DFT results

Compound, Symmetry, Case, Method, Result
Cu3NbTe2Se2, Cmm2, at 600 K, r2SCAN+rVV10, frequency ω at which the normalized cumulative κL reaches 50% 35 cm^-1; frequency ω at which the normalized cumulative κL reaches 90% 66 cm^-1
delafossite copper aluminum oxide, "R3̄m, no. 166", conduction electrons, r2SCAN with spin–orbit coupling, Seebeck coefficient at 900 K and a carrier concentration of 1e+18 cm⁻³ -634 μV/K; Seebeck coefficient at 900 K and a carrier concentration of 1e+19 cm⁻³ -437 μV/K; Seebeck coefficient at 900 K and a carrier concentration of 1e+20 cm⁻³ -247 μV/K; Seebeck coefficient at 900 K and a carrier concentration of 1e+21 cm⁻³ -118 μV/K